First-principles data

With PET-OMAD-S (machine-learned potential), we obtain for Sn3Si (I-42d) a formation energy of 0.12 eV/atom.
Calculations on the (10-10) facet of Cd3Mg3S3Te2Se (P31m) (d_slab = 19.5 Å) with GGA-PBE yield an electron affinity of 4.37 eV.